cation-first Al₂In₂AsSb₃-on-Ga₃InSb₄ heterojunction at a strain of −2.2%
functional: VASP (LAK)
remark: positive if it keeps its carrier in the second material
VBM offset: 0.368 eV
ΔECB: 0.0768 eV

AlGaAs2 on GaAs at −0.7% strain, cation first
functional: HSE06 with PBE spin-orbit shift and PBE potential alignment
remark: positive if it keeps its carrier in the second material
VBM offset: 0.285 eV
ΔECB: 0.172 eV

GaIn3As2Sb2 on GaInAs2 at +0.9% strain, cation first
functional: VASP (LAK)
remark: positive if it keeps its carrier in the second material
VBM offset: -0.559 eV
ΔECB: 0.0552 eV

cation-first In₂PSb-on-InSb heterojunction at a strain of +0.1%
functional: VASP (LAK)
remark: positive if it keeps its carrier in the second material
VBM offset: 0.0532 eV
ΔECB: -0.323 eV

cation-first InP-on-GaAs heterojunction at a strain of +2.5%
functional: our DFT code (PBE)
remark: positive if it keeps its carrier in the second material
VBM offset: 0.390 eV
ΔECB: 0.209 eV

CdS on GaAs at +2.5% strain, anion first
functional: VASP (LAK)
remark: positive if it keeps its carrier in the second material
VBM offset: 1.01 eV
ΔECB: -0.0436 eV

Al4AsSb3 on Ga3InSb4 at +0% strain, cation first
functional: HSE06 with PBE spin-orbit shift and PBE potential alignment
remark: positive if it keeps its carrier in the second material
VBM offset: 0.407 eV
ΔECB: 0.306 eV

cation-first MgCd₃Se₄-on-GaIn₃As₄ heterojunction at a strain of +1%
functional: our DFT code (r2SCAN)
remark: positive if it keeps its carrier in the second material
VBM offset: 1.31 eV
ΔECB: 0.135 eV

Al3GaP4 on GaP at +2.5% strain, anion first
functional: our DFT code (LDA)
remark: positive if it keeps its carrier in the second material
VBM offset: 0.421 eV
ΔECB: -0.192 eV